DFT-r2SCAN run on strontium nickelate (space group Pnma, #62) finished: formation energy from the elements = -1.95 eV/atom
DFT-r2SCAN run on Ho4Pt9Al24 (space group P-1) finished: formation energy from the elements = -0.99 eV/atom
r2SCAN+rVV10 with HSE06 band edges run on Fm-3m VH2(110) on Fm-3m SrS(100), fit 2 (remark: this method failed a lab check: a barrier's change between two metals on one substrate) finished: electron barrier height = 1.03 eV, hole barrier height = 2.39 eV
r2SCAN+rVV10 with HSE06 band edges run on Fm-3m BaF2(110) on Fm-3m ZrO2(110), fit 2 finished: valence band offset Ev(BaF2) − Ev(ZrO2) = -3.16 eV, conduction band offset Ec(BaF2) − Ec(ZrO2) = 0.676 eV
r2SCAN+rVV10 with HSE06 band edges run on P21/m Pt6Si5(001) on P42/nmc ZrO2(101) (remark: this method failed a lab check: a barrier's change between two metals on one substrate) finished: electron barrier height = 1.84 eV, hole barrier height = 3.86 eV
HSE06 with spin–orbit coupling run on Hg0.6875Cd0.3125Te/Hg0.375Cd0.625S0.25Te0.75 heterostructure, (001) orientation, at the in-plane lattice constant of CdTe finished: conduction band offset Ec(Hg0.375Cd0.625S0.25Te0.75) − Ec(Hg0.6875Cd0.3125Te) = 0.209 eV, valence band offset Ev(Hg0.6875Cd0.3125Te) − Ev(Hg0.375Cd0.625S0.25Te0.75) = 0.180 eV, theoretical band gap of Hg0.6875Cd0.3125Te = 0.105 eV, theoretical band gap of Hg0.375Cd0.625S0.25Te0.75 = 0.495 eV
r2SCAN+rVV10 run on Sn2CuZr6 (space group Cmcm, #63) finished: volume = 21.0 Å³/atom
r2SCAN+rVV10 run on Re (0001) deposited on N-ended MoN (11−20) finished: separation work = 3.56 J/m^2, adhesion work (no more than twice the surface energy of the metal) = 3.56 J/m^2, wetting angle θ = 83.7 degrees, interfacial separation = 1.05 angstrom